Computed values

Q: What does DFT (r2SCAN) give for GeW2O6 in P21/m?
A: The density ρ is 6.88 g/cm3, the energy relative to competing phases is 47 meV/atom, the cohesive energy per atom is 6.12 eV atom⁻¹ and the DOS at the Fermi level is 0.09 per eV per atom.

Q: What does DFT (r2SCAN) give for Al3MnTi4 in P4/mmm, No. 123 (no spin)?
A: The formation energy from the elements is -0.30 eV atom⁻¹.

Q: What does r²SCAN+rVV10 give for Ni4HfAs4 in C2/m, No. 12?
A: The density ρ is 9.11 g/cm3, the energy relative to competing phases is 75 meV/atom, the cohesive energy per atom is 4.74 eV atom⁻¹ and the DOS at the Fermi level is 0.45 per eV per atom.

Task: estimate the DFT (r2SCAN) result for Sr2ZnO6Se in P2_1/c, No. 14.
Answer: average volume per atom 15.8 Å^3/atom

Task: estimate the DFT (r2SCAN) result for Sn3Ca9O2 in P-3m1, No. 164.
Answer: bulk modulus K 49 GPa

Task: estimate the r²SCAN+rVV10 result for InZn2AgSe4 in P3m1, No. 156.
Answer: bulk modulus K 68 GPa

Q: What does r²SCAN+rVV10 give for LiV3O8 in P21/m?
A: The bulk modulus K is 73 GPa.

Task: estimate the r²SCAN+rVV10 result for Fe3Tl2CsO6 in P2_1, No. 4.
Answer: density ρ 6.02 g/cm3, energy relative to competing phases 56 meV/atom and cohesive energy per atom 4.59 eV atom⁻¹

Task: estimate the DFT (r2SCAN) result for HfSr4SiO8 in Cmmm, No. 65.
Answer: formation energy from the elements -3.28 eV atom⁻¹

Q: What does a fit to the RPA's screening (on r²SCAN's bands) give for TaYSrBaO6 in R3, No. 146?
A: The screening wavenumber is 1.41 Å⁻¹.

Q: What does DFT (r2SCAN) give for Ca3HfO5 in C2/m?
A: The magnetic moment per atom is 0.00 Bohr magnetons per atom.

Q: What does the learned potential PET-MAD, at its own relaxed structure and not DFT's give for Ag3ZnO2 in C2/m?
A: The V_0 (MLIP-relaxed structure) is 15.55 Å^3/atom, the formation energy ΔE_f with structures relaxed and evaluated by a machine-learned interatomic potential is -0.497 eV atom⁻¹ and the MLIP energy above competing phases (MLIP-relaxed structures) is 133 meV/atom.